Crystal	Case	Method	Remark	Result
CH3CHCH2(a) → CH3CHCH(a) + H(a) on the Si-terminated (10-12) face of TaSi2	-	harmonic transition-state theory on rev-vdW-DF2	this method missed its lab check on barriers	log10 of the forward rate constant in s⁻¹ at 200 °C 6.7; log10 of the forward rate constant in s⁻¹ at 300 °C 7.8; log10 of the forward rate constant in s⁻¹ at 400 °C 8.7; 300 °C reverse rate constant per site at unit coverages, log10(k/s⁻¹) 5.2; log10 of the reactive sticking coefficient at 300 °C -1.6
bond-breaking step that turns adsorbed CH2C into adsorbed CHC plus hydrogen adatom on Al/Co-terminated CoAl(110)	-	harmonic transition-state theory on optB88-vdW//rev-vdW-DF2	the same calculation in rev-vdW-DF2 missed its lab check on barriers	log10 of the forward rate constant in s⁻¹ at 200 °C 4.7; log10 of the forward rate constant in s⁻¹ at 300 °C 6.3; log10 of the forward rate constant in s⁻¹ at 400 °C 7.4; 300 °C reverse rate constant per site at unit coverages, log10(k/s⁻¹) 5.2
NH* + O* → OH* + N* on Ir(111)	-	harmonic transition-state theory on r2SCAN+rVV10//rev-vdW-DF2	the same calculation in rev-vdW-DF2 missed its lab check on barriers	log10 of the forward reaction rate per site in s⁻¹ at unit coverages and 200 °C -2.9; log10 of the forward reaction rate per site in s⁻¹ at unit coverages and 300 °C -0.1; log10 of the forward reaction rate per site in s⁻¹ at unit coverages and 400 °C 1.9; 300 °C reverse rate constant per site at unit coverages, log10(k/s⁻¹) 3.2
the reaction CH2CNHCH* → CH2CNHC* + H* on Ru(0001)	-	harmonic transition-state theory on optB88-vdW//rev-vdW-DF2	the same calculation in rev-vdW-DF2 missed its lab check on barriers	log10 of the forward rate constant in s⁻¹ at 200 °C 8.4; log10 of the forward rate constant in s⁻¹ at 300 °C 9.2; log10 of the forward rate constant in s⁻¹ at 400 °C 9.8; 300 °C reverse rate constant per site at unit coverages, log10(k/s⁻¹) 6.8
bond-breaking step that turns adsorbed CH3CH(CH2)CH3 into adsorbed CH3CH(CH2)CH2 plus hydrogen adatom on Al/Ir-terminated IrAl(110)	-	harmonic transition-state theory on RPBE//rev-vdW-DF2	-	log10 of the forward rate constant in s⁻¹ at 200 °C 6.7; log10 of the forward rate constant in s⁻¹ at 300 °C 7.6; log10 of the forward rate constant in s⁻¹ at 400 °C 8.3; 300 °C reverse rate constant per site at unit coverages, log10(k/s⁻¹) 6.1
Br atom transfer from adsorbed SiBrCl to the Si-terminated (112) surface of tetragonal WSi2, leaving SiCl*	-	harmonic transition-state theory on r2SCAN+rVV10//rev-vdW-DF2	the same calculation in rev-vdW-DF2 missed its lab check on barriers	log10 of the forward rate constant in s⁻¹ at 200 °C 10.1; log10 of the forward rate constant in s⁻¹ at 300 °C 10.5; log10 of the forward rate constant in s⁻¹ at 400 °C 10.8; 300 °C reverse rate constant per site at unit coverages, log10(k/s⁻¹) 7.6
bond-breaking step that turns adsorbed CH3C into adsorbed CH2C plus hydrogen adatom on Al/Sc-terminated Al3Sc(111)	-	harmonic transition-state theory on r2SCAN+rVV10//rev-vdW-DF2	the same calculation in rev-vdW-DF2 missed its lab check on barriers	log10 of the forward rate constant in s⁻¹ at 200 °C 7.2; log10 of the forward rate constant in s⁻¹ at 300 °C 8.2; log10 of the forward rate constant in s⁻¹ at 400 °C 9.0; 300 °C reverse rate constant per site at unit coverages, log10(k/s⁻¹) 5.8
reaction N2* → 2 N* on Mo/N-terminated β-Mo2N(001)	-	harmonic transition-state theory on rev-vdW-DF2	this method missed its lab check on barriers; the barrier may be too low, as DFT didn't follow the whole path	log10 of the forward rate constant in s⁻¹ at 200 °C -2.0; log10 of the forward rate constant in s⁻¹ at 300 °C 0.7; log10 of the forward rate constant in s⁻¹ at 400 °C 2.6; 300 °C reverse rate constant per site at unit coverages, log10(k/s⁻¹) -10.5; log10 of the reactive sticking coefficient at 300 °C -3.7
the reaction SiH3OC(CH3)(CHC(CH3)(O))* → SiH2OC(CH3)(CHC(CH3)(O))* + H* on Rh(211)	-	harmonic transition-state theory on rev-vdW-DF2	this method missed its lab check on barriers; a lower, chelated state may have been missed; it probably has a faster way to split; the saddle is mainly another motion than the bond's breaking	log10 of the forward rate constant in s⁻¹ at 200 °C 11.9; log10 of the forward rate constant in s⁻¹ at 300 °C 12.0; log10 of the forward rate constant in s⁻¹ at 400 °C 12.2
the reaction MoO2I2* → MoOI2* + O* on Si-terminated tetragonal MoSi2(112)	-	harmonic transition-state theory on rev-vdW-DF2	this method missed its lab check on barriers; the surface itself rearranges	log10 of the forward rate constant in s⁻¹ at 200 °C 10.1; log10 of the forward rate constant in s⁻¹ at 300 °C 10.5; log10 of the forward rate constant in s⁻¹ at 400 °C 10.8; 300 °C reverse rate constant per site at unit coverages, log10(k/s⁻¹) 4.7; log10 of the reactive sticking coefficient at 300 °C 0.0
surface reaction TaBr4(a) → TaBr3(a) + Br(a) on the N termination of ε-TaN(10-11)	-	harmonic transition-state theory on rev-vdW-DF2	this method missed its lab check on barriers	log10 of the forward rate constant in s⁻¹ at 200 °C 10.5; log10 of the forward rate constant in s⁻¹ at 300 °C 10.9; log10 of the forward rate constant in s⁻¹ at 400 °C 11.1; 300 °C reverse rate constant per site at unit coverages, log10(k/s⁻¹) 4.0
the reaction AlF2I* → AlFI* + F* on Al-terminated Al3Ti(110)	-	harmonic transition-state theory on rev-vdW-DF2	this method missed its lab check on barriers	log10 of the forward rate constant in s⁻¹ at 200 °C 6.5; log10 of the forward rate constant in s⁻¹ at 300 °C 7.6; log10 of the forward rate constant in s⁻¹ at 400 °C 8.5; 300 °C reverse rate constant per site at unit coverages, log10(k/s⁻¹) 11.4; log10 of the reactive sticking coefficient at 300 °C 0.0
surface reaction IrF3* → IrF2* + F* on the Si-terminated IrSi(011) surface (axes b < a < c)	-	harmonic transition-state theory on rev-vdW-DF2	this method missed its lab check on barriers; further bonds break past the saddle	log10 of the forward rate constant in s⁻¹ at 200 °C 11.9; log10 of the forward rate constant in s⁻¹ at 300 °C 12.2; log10 of the forward rate constant in s⁻¹ at 400 °C 12.3; 300 °C reverse rate constant per site at unit coverages, log10(k/s⁻¹) 2.5
PO* dissociation to O* and P* on the Si-terminated NiSi2(111) surface	-	harmonic transition-state theory on rev-vdW-DF2	this method missed its lab check on barriers	log10 of the forward rate constant in s⁻¹ at 200 °C 5.0; log10 of the forward rate constant in s⁻¹ at 300 °C 6.5; log10 of the forward rate constant in s⁻¹ at 400 °C 7.5; 300 °C reverse rate constant per site at unit coverages, log10(k/s⁻¹) 7.1
surface reaction AlI3(ads) + NiCl2(ads) → AlClI3(ads) + NiCl(ads) on Al/Ni-terminated NiAl(110)	-	harmonic transition-state theory on rev-vdW-DF2	this method missed its lab check on barriers; close to its periodic image, so may depend on the cell's size; only an estimate, as no saddle converged; further bonds break past the saddle	log10 of the forward reaction rate per site in s⁻¹ at unit coverages and 200 °C 8.5; log10 of the forward reaction rate per site in s⁻¹ at unit coverages and 300 °C 9.1; log10 of the forward reaction rate per site in s⁻¹ at unit coverages and 400 °C 9.5
*CH2CH2I → *CH2ICH + *H over W(110)	-	harmonic transition-state theory on rev-vdW-DF2	this method missed its lab check on barriers; the path may rise further; only an estimate, as no saddle converged	log10 of the forward rate constant in s⁻¹ at 200 °C 11.8; log10 of the forward rate constant in s⁻¹ at 300 °C 12.1; log10 of the forward rate constant in s⁻¹ at 400 °C 12.4; 300 °C reverse rate constant per site at unit coverages, log10(k/s⁻¹) 8.8
surface step MoOCl4* + Zn* → MoOCl3* + ZnCl* on the (110) face of molybdenum	-	harmonic transition-state theory on optB88-vdW//rev-vdW-DF2	the same calculation in rev-vdW-DF2 missed its lab check on barriers; only an estimate, as no saddle converged	log10 of the forward reaction rate per site in s⁻¹ at unit coverages and 200 °C 11.4; log10 of the forward reaction rate per site in s⁻¹ at unit coverages and 300 °C 11.6; log10 of the forward reaction rate per site in s⁻¹ at unit coverages and 400 °C 11.7; 300 °C reverse rate constant per site at unit coverages, log10(k/s⁻¹) 7.3
SiCl2N(CH3)2(a) → SiClN(CH3)2(a) + Cl(a) on the Si-terminated (10-12) face of NbSi2	-	harmonic transition-state theory on r2SCAN+rVV10//rev-vdW-DF2	the same calculation in rev-vdW-DF2 missed its lab check on barriers	log10 of the forward rate constant in s⁻¹ at 200 °C 6.8; log10 of the forward rate constant in s⁻¹ at 300 °C 7.9; log10 of the forward rate constant in s⁻¹ at 400 °C 8.6; 300 °C reverse rate constant per site at unit coverages, log10(k/s⁻¹) 4.9
Ta(CH3)F4* dissociation to TaF4* + CH3* on Al3Ta(110)-Al	-	harmonic transition-state theory on rev-vdW-DF2	this method missed its lab check on barriers	log10 of the forward rate constant in s⁻¹ at 200 °C 9.7; log10 of the forward rate constant in s⁻¹ at 300 °C 10.2; log10 of the forward rate constant in s⁻¹ at 400 °C 10.6; 300 °C reverse rate constant per site at unit coverages, log10(k/s⁻¹) 7.7
reaction Al(CH3CH(CH2)CH3)2(acac)* → Al(CH3CH(CH2)CH3)(acac)* + CH3CH(CH2)CH3* on Al-terminated RuAl(100)	acac: acetylacetonate	harmonic transition-state theory on rev-vdW-DF2	this method missed its lab check on barriers	log10 of the forward rate constant in s⁻¹ at 200 °C 3.9; log10 of the forward rate constant in s⁻¹ at 300 °C 5.4; log10 of the forward rate constant in s⁻¹ at 400 °C 6.5; 300 °C reverse rate constant per site at unit coverages, log10(k/s⁻¹) 3.4; log10 of the reactive sticking coefficient at 300 °C 0.0
SiN_ads → N_ads + Si_ads step on the Si-terminated Mo3Si(110) surface	-	harmonic transition-state theory on optB88-vdW//rev-vdW-DF2	the same calculation in rev-vdW-DF2 missed its lab check on barriers	log10 of the forward rate constant in s⁻¹ at 200 °C 4.1; log10 of the forward rate constant in s⁻¹ at 300 °C 5.6; log10 of the forward rate constant in s⁻¹ at 400 °C 6.7; 300 °C reverse rate constant per site at unit coverages, log10(k/s⁻¹) 9.0
Ti(CH3)* → Ti(CH2)* + H* on C49 TiSi2(021) (Si-terminated, a < c < b setting)	-	harmonic transition-state theory on RPBE//rev-vdW-DF2	the barrier may be too low, as DFT didn't follow the whole path	log10 of the forward rate constant in s⁻¹ at 200 °C 2.5; log10 of the forward rate constant in s⁻¹ at 300 °C 4.3; log10 of the forward rate constant in s⁻¹ at 400 °C 5.5; 300 °C reverse rate constant per site at unit coverages, log10(k/s⁻¹) 7.3
reaction CCCC* → 2 C2* on Al-terminated γ-TiAl(110)	-	harmonic transition-state theory on r2SCAN+rVV10//rev-vdW-DF2	the same calculation in rev-vdW-DF2 missed its lab check on barriers; the slab's lower magnetic state isn't used	log10 of the forward rate constant in s⁻¹ at 200 °C 4.7; log10 of the forward rate constant in s⁻¹ at 300 °C 6.3; log10 of the forward rate constant in s⁻¹ at 400 °C 7.3; 300 °C reverse rate constant per site at unit coverages, log10(k/s⁻¹) 6.7
the reaction CH2CHCH2* → CH2CHCH* + H* on Co(0001)	-	harmonic transition-state theory on r2SCAN+rVV10//rev-vdW-DF2	the same calculation in rev-vdW-DF2 missed its lab check on barriers	log10 of the forward rate constant in s⁻¹ at 200 °C 6.8; log10 of the forward rate constant in s⁻¹ at 300 °C 7.9; log10 of the forward rate constant in s⁻¹ at 400 °C 8.7; 300 °C reverse rate constant per site at unit coverages, log10(k/s⁻¹) 8.0